Calculated properties

At the r2SCAN+U level, Fe2KSbO6 (space group No. 148) shows a largest atomic magnetic moment of 3.98 μ_B, a magnetic polarization J of 0.00 T and a FM stabilisation energy against the most favourable competing order of -8 meV per magnetic atom.
According to DD-RSH-CAM with spin-orbit coupling, BeSiB2As4 (space group I-4) has a calculated Eg^dir − Eg (DD-RSH-CAM) of 0.22 eV.
According to DFT (r2SCAN), Pr3HfAs2F7 (space group P63/mmc) (remark: 4f moments left out) has a magnetization M of 0.00 μB per atom.
According to DFT (r2SCAN), Ti3Sb (space group No. 223) has a spin polarization P of the electric current (P < 0 for minority spin) of 15 %, a minimum plasma energy ħω_p over all directions of 2.90 eV, a max. eigenvalue of the ωp tensor of 2.90 eV, a resistivity–mean free path product of 19.6 10⁻¹⁶ Ω m², a ρλ along the best axis of 19.6 10⁻¹⁶ Ω m² and a resistivity × electron MFP, worst axis of 19.6 10⁻¹⁶ Ω m².